Calculated properties

Li3Zn2SbO6 in C2/m, #12, H interstitial (H(i)), in the growth that favours it most by r²SCAN with HSE06 band edges → energy of defect formation with the Fermi level at the gap centre 0.55 eV
LaCuS2 in P21/c, #14, Co dopant on a Cu site (Co(Cu)), in the growth that favours it most by r²SCAN with HSE06 band edges → energy of defect formation with the Fermi level at the gap centre 0.52 eV